Simulation summary

TASK gives CdHg₄S₅ [I4̄m2, No. 119] an effective mass of electrons of 0.08 m_0.
DFT-LDA predicts that Al₅GaN₅P [R3, No. 146] has an effective mass of electrons of 0.27 m_0.
SCAN+rVV10 predicts that Al₂MgSiO₆ [R3̄, No. 148] has an effective mass of electrons of 0.40 m_0.
r2SCAN meta-GGA predicts that SnMg₂GeP₄ [I4̄, No. 82] (remark: doubtful) has an effective mass of electrons of 0.45 m_0.
r2SCAN+rVV10 predicts that SnIn₄O₈ [C2/m, No. 12] has an effective mass of electrons of 0.23 m_0.
DFT (PBEsol) gives SrBa₃Cl₄Br₄ [I4mm, No. 107] (remark: doubtful) an effective mass of electrons of 0.74 m_0.
DFT (PBEsol) predicts that Ca4PbTe5 [I4/mmm] has an effective mass of electrons of 0.15 m_0.
MS1 gives HfCa₂OS₃ [Immm, No. 71] an effective mass of electrons of 0.50 m_0.
r2SCAN+D4 gives Cd7S4TeSe2 [Cm] an effective mass of electrons of 0.12 m_0.
r2SCAN+rVV10 predicts that CaB2Se4 [Cccm] has an effective mass of electrons of 0.47 m_0.
DFT (PBEsol) predicts that InSeS [P2₁/c, No. 14] has an effective mass of electrons of 0.42 m_0.
DFT (PBEsol) gives CaSrCs₂Br₆ [Fm3̄m, No. 225] an effective mass of electrons of 0.34 m_0.
GLLB-SC gives B3PAsSb [Cm] an effective mass of electrons of 0.30 m_0.
r2SCAN meta-GGA predicts that TaRb₂CsTe₄ [I4̄2m, No. 121] has an effective mass of electrons of 0.81 m_0.
HSE06 hybrid DFT gives Ga₂InAlSb₃As [Cm, No. 8] (remark: doubtful) an effective mass of electrons of 0.14 m_0.
DFT-LDA predicts that IrPbNaH₆ [F4̄3m, No. 216] has an effective mass of electrons of 0.46 m_0.
PBEsol+D3(BJ) predicts that Li₂RbAs [R3̄m, No. 166] has an effective mass of electrons of 0.18 m_0.
optB86b-vdW gives InSr₂O₃F [P4/nmm, No. 129] an effective mass of electrons of 0.35 m_0.
optB88-vdW gives Lu₃K₃Se₄S₂ [C2/m, No. 12] (remark: doubtful) an effective mass of electrons of 0.56 m_0.
DFT-LDA gives Sn₃ZrS₄Se₄ [P3m1, No. 156] an effective mass of electrons of 0.62 m_0.
vdW-DF3-opt1 gives SnSiO₄ [P222₁, No. 17] an effective mass of electrons of 0.62 m_0.
DFT-LDA gives SnGe₃Se₄ [Pm, No. 6] an effective mass of electrons of 0.31 m_0.
DFT (PBEsol) gives TiLi₂Se₃ [Imm2, No. 44] (remark: doubtful) an effective mass of electrons of 1.73 m_0.
DFT (PBEsol) predicts that Tl₂LaAcS₄ [P2/m, No. 10] (remark: doubtful) has an effective mass of electrons of 1.42 m_0.